Computed values

crystal & case & functional & remark & result \\
\hline
an As vacancy near the interface of HfO2 on GaAs(110) & 5.0 Å into the GaAs from interface 1, the upper (110) face of GaAs against HfO2, at a site bonded to 4 Ga & HISS & one site in one model; the same calculation in HSE06 missed its lab check & transition level above valence band of GaAs (+3/+1) 0.13 eV; transition level above valence band of GaAs (+1/-1) 1.05 eV \\
As vacancy near the Al$_{2}$O$_{3}$/Ga-terminated GaAs(001) interface & 1.7 Å deep in GaAs, from interface 1 at its cation-terminated top (001) face bordering Al$_{2}$O$_{3}$ & TASK & one site in one model; a metastable level in HSE06; the defect moves or rebonds away from this site; includes a wider rearrangement of the stack; a lower state of another sort isn't counted; the same calculation in HSE06 missed its lab check & transition level above valence band of GaAs (+1/0) 0.93 eV \\